formula; space group; case; theory; remark; surface energy [J/m2]
(101) Ga15Sn8TaO32 surface; P1; -; DFT-r2SCAN; -; 0.58
(221) PtGa surface; P4/mmm; -; DFT-r2SCAN; perhaps lowered by a distortion; 0.51
Gd7TmGa8O24; Cm; (12-1) surface; DFT-r2SCAN; -; 1.41
(001) AgZnGaSe3 surface; I-42d; -; r2SCAN+rVV10; -; 0.57
(101) Zn4BeS5 surface; I-4m2; -; DFT-r2SCAN; -; 0.66
(130) Ti2Ge3 surface; Cmce; -; DFT-r2SCAN; -; 1.32
(11-23) Fe6Ga surface; R-3m; -; DFT-r2SCAN; -; 2.39
O3-NaRhO2; R-3m; (10-17) surface; DFT-r2SCAN; -; 1.30
(111) K3Bi2 surface; C2/c; -; r2SCAN+rVV10; -; 0.31
(01-11) K3V3O8 surface; P-3m1; -; r2SCAN+U+rVV10; perhaps lowered by a distortion; 0.74
(10-17) Pb4GeTeS4 surface; R3m; -; r2SCAN+rVV10; -; 0.38
(11-22) Lu5Pb3 surface; P6_3/mcm; -; DFT-r2SCAN; -; 1.09
Na6MgO4; P63mc; (10-10) surface; r2SCAN+rVV10; -; 0.62
(131) post-perovskite MgGeO3 surface; Cmcm; -; DFT-r2SCAN; -; 1.24
(023) Ta3AlN surface; Cmcm; -; DFT-r2SCAN; -; 2.46
ZrTa11Si24; C2; (110) surface; DFT-r2SCAN; -; 2.08
(001) Sn16O31S surface; Fmm2; -; DFT-r2SCAN; -; 1.17
(11-20) InAsTe3 surface; R3m; -; DFT-r2SCAN; -; 0.24
(11-21) Er3CuAl3Ge2 surface; P-62m; -; DFT-PBEsol; -; 1.35
(110) MgCu2-type YNi2 surface; -; spin-unpolarized; DFT-r2SCAN; -; 1.68
(100) Zn8Ge4Si4BiP15 surface; P1; -; DFT-r2SCAN; may be polar; 0.96
(110) YNiGe2 surface; Cmcm; spin-unpolarized; DFT-r2SCAN; -; 1.18
(111) CaScPd2 surface; P4/mmm; -; DFT-r2SCAN; -; 1.09
(101) Mg2CdTe3 surface; Cc; -; DFT-r2SCAN; -; 0.35